[LAK ΔSCF on r2SCAN geometries] amorphous Ga2O3, Ga atom (neighbours O at 1.80, 1.84, 1.85 and 1.94 Å; nearest metal Ga at 2.96 Å; 2.4 Å from the defect) at interstitial H (charge +1; as a hydroxyl; nearest metals Ga at 2.3 Å, Ga at 2.4 Å, Ga at 2.4 Å, Ga at 2.5 Å and Ga at 2.9 Å) (remark: not checked against measurements; a learned potential made the glass; without the cell's charged background, about 0.2 eV higher per unit of positive charge): Ga 2p core-level binding energy shift relative to the Ga average in the defect-free film = 0.00 eV
[r2SCAN] TiC [Fm-3m, No. 225], diffusion of interstitial Ta (remark: not checked against measurements): relative energy of the true interstitial configuration, referenced to the most stable configuration with the atom on a host site = 2.75 eV
[PBEsol on rescaled r2SCAN geometries] TiSi [Pnma, No. 62], isolated 2.93 nm thick (100) slab, 36 atomic layers, both faces Ti-terminated and cut 0.86 Å above the next Si layer, 300 K, current along [001] (remark: not checked against measurements): G_ball/W = 7.26 G₀/nm, ballistic conductance normalised to cross-sectional area = 0.193 ×10¹⁵ S/m², ballistic conductance per area normalized to the bulk value = 0.786, electrical conductivity normalized to the bulk value for the same constant relaxation time = 0.499
[HSE06 on r2SCAN geometries] amorphous In-Ga-Zn oxide (In:Ga:Zn = 1:3:2), O atom (bonded to 2 In and 2 Zn; 2.87 Å from the defect) at an O vacancy (charge +2; the missing O was bonded to 1 In and 2 Ga; nearest metals In at 2.2 Å, Ga at 2.4 Å, Ga at 2.8 Å, Ga at 2.9 Å and Zn at 3.0 Å) (remark: such values missed their lab check; a learned potential made the glass): nuclear quadrupole coupling constant C_Q of ¹⁷O = -1.94 MHz
[r2SCAN] VN [P-6m2, No. 187], vacancy-mediated Pt diffusion, on N's site, paired with a vacancy of N: Bader atomic charge of platinum in the transition-state configuration = -1.03 e, Pt magnetic moment at the saddle point = 0.03 Bohr magnetons, saddle-point relaxation volume = 21.0 Å^3, minimum Pt-V distance at the transition state = 2.22 Å, minimum Pt-N distance at the transition state = 2.37 Å
[RPBE on rescaled rev-vdW-DF2 geometries] B diffusion toward the surface at the Si-terminated (021) face of C49-phase TiSi2, axes a < c < b, 1.2 B atoms/nm², from its most stable site 2.37 to 4.73 Å deep to that up to 2.37 Å deep (remark: not checked against measurements; the real surface would probably be partly covered by its own adatoms; a host atom moved far off its site; the saddle leads to a state with a displaced host atom): overall ΔE‡ (no ZPE correction) = 1.16 eV
[LAK on r2SCAN geometries] amorphous ternary oxide containing gallium and zinc in a mole ratio of 2 to 1, O atom (bonded to 2 Ga and 1 Zn; 3.57 Å from the defect) at an O vacancy holding one H (charge -1; as H on metal; the missing O was bonded to 2 Ga and 1 Zn; nearest metals Ga at 1.4 Å, Zn at 1.8 Å, Ga at 2.2 Å, Ga at 3.1 Å and Ga at 3.2 Å) (remark: such values missed their lab check; a learned potential made the glass; metals trap two of the electrons; the sign means little, as η is near 1): nuclear quadrupole coupling constant C_Q of ¹⁷O = -3.97 MHz
[HSE06] zinc-blende CdTe [F-43m, No. 216], Cl–As complex (Cl(Te)–As(Te)), in its lowest form at each charge (remark: not checked against measurements): minimum principal component of the elastic dipole tensor for q = 0 (positive = expansive) = -4.1 eV, second-largest principal component of the elastic dipole tensor for charge state 0 (positive if the defect expands the lattice) = -4.0 eV, highest principal component of the elastic dipole tensor, P_max (charge state 0, positive for expansion of the host) = -1.3 eV